| Crystal | System | Functional | Remark | Q_Bader of Hf (ground state) [e] | Bader charge of Hf with the core hole (hole charge included) [e] |
|---|---|---|---|---|---|
| monoclinic HfO₂(001) after amination, with bridge-bonded NH₂ at 3.8 nm⁻² and bridge-bonded OH at 3.8 nm⁻² | surface Hf atom (bonded to 6 O; 1.7 Å below the adsorbate-free surface's top heavy atom) beside intact adsorbed Cl2, coverage 0.95 per nm² | r²SCAN on r²SCAN+rVV10 geometries | the surface is metastable, as it has a lower form; at best metastable, as a reacted form is lower; a bond of the surface opens | 2.61 | 2.75 |